According to GGA-PBEsol, the point defect Re_Pd in In1 Pd3 (#221) (1-in-24 replacement) (remark: doubtful) has an energy of substitution of 2.05 eV.
At the HSE level, the point defect In_Sn in Ag2 S3 Se1 Sn1 Sr1 (#1) (1-in-4 replacement) shows an energy of substitution of 0.05 eV.
According to optB88-vdW, Ag substituting for Cu in Cu2HgGeSSe3 (Cm) (1 in 8) (remark: doubtful: it includes the strain energy of another functional's geometry) has an energy of substitution of 0.26 eV.
According to HSE, Bi substituting for Si in AlSiCN (P3m1) (1 in 18) has an energy of substitution of 7.36 eV.
At the PET-OMat-S+D3(BJ) (machine-learned potential) level, Zn substituting for B (site 2 of 2) in GaBP2 (P3m1) (1 in 8) shows an energy of substitution of 0.41 eV.
According to mBEEF, Sc substituting for Zr in AgFeZr2F11 (C2/m) (1 in 4) (remark: doubtful: it includes the strain energy of another functional's geometry) has an energy of substitution of 0.22 eV.
At the HSE06+D3(BJ) level, P substituting for S in HfSSe (P-1) (1 in 12) (remark: doubtful: it includes the strain energy of another functional's geometry) shows an energy of substitution of 3.14 eV.
According to GGA-PBEsol, the point defect Ti_Cr in Cr2 Cu1 Pt9 (#123) (1-in-8 replacement) has an energy of substitution of -2.73 eV.
At the HSE level, the point defect Si_Ge in Cu1 Ge1 Ir1 S4 (#74) (1-in-4 replacement) shows an energy of substitution of -0.94 eV.
According to GGA-PBEsol, the point defect Nb_Zr in Bi1 Sc1 Zr1 (#139) (1-in-10 replacement) has an energy of substitution of 0.54 eV.
At the r²SCAN level, Mg substituting for Pd in PdSe2 (Pa-3) (1 in 8) shows an energy of substitution of -1.66 eV.
According to GGA-PBEsol, the point defect N_O in O2 Sr1 Zn1 (#152) (1-in-18 replacement) has an energy of substitution of 4.91 eV.
According to SevenNet-0 (machine-learned potential), In substituting for Mg in MgLa2GeO6 (R-3) (1 in 4) has an energy of substitution of 4.49 eV.
At the GGA-PBEsol level, S substituting for Se (next to 3 Cu and 1 Ge) in orthorhombic Cu2GeSe3 (Imm2) (1 in 15) (remark: doubtful: it relaxed to a cell whose proportions differ from the given one's by over 8%) shows an energy of substitution of -0.30 eV.
According to HSE, the point defect Zn_Ru in orthorhombic RuB2 (1-in-8 replacement) has an energy of substitution of 3.73 eV.
According to LAK, the point defect Bi_Ti in D019 Ti3In (#194) (1-in-18 replacement) (remark: doubtful: it includes the strain energy of another functional's geometry) has an energy of substitution of 1.23 eV.
According to PET-OMAD-S (machine-learned potential), the point defect As_Se in Mo3 S7 Se1 Ta1 (#156) (1-in-4 replacement) (remark: doubtful: it includes the strain energy of another functional's geometry) has an energy of substitution of 1.10 eV.
At the GGA-PBEsol level, the point defect Si_Pt in Cu3Au-type PtNi3 (1-in-8 replacement) shows an energy of substitution of -1.42 eV.
According to SevenNet-l3i5 (machine-learned potential), the point defect S_O in scheelite-type ZrSiO4 (1-in-16 replacement) has an energy of substitution of 5.20 eV.
According to r²SCAN, the point defect Ag_In in In3 Pd4 (#148) (1-in-12 replacement) has an energy of substitution of 0.85 eV.
According to r²SCAN, the point defect Fe_Ni (5-fold site) in Ge4 Mn1 Ni3 Sr2 (#21) (1-in-9 replacement) has an energy of substitution of 1.06 eV.
According to r²SCAN, Si substituting for Al (site 2 of 4) in InAl4PAs4 (Imm2) (1 in 20) (remark: doubtful) has an energy of substitution of 2.11 eV.
According to TM, the point defect Au_Pt (6-fold site) in Ga4 La3 Pt4 (#12) (1-in-12 replacement) (remark: doubtful: it includes the strain energy of another functional's geometry) has an energy of substitution of 0.87 eV.
According to GGA-PBEsol, Cd substituting for Ni in V3Ni (Pm-3n) (1 in 8) has an energy of substitution of 2.19 eV.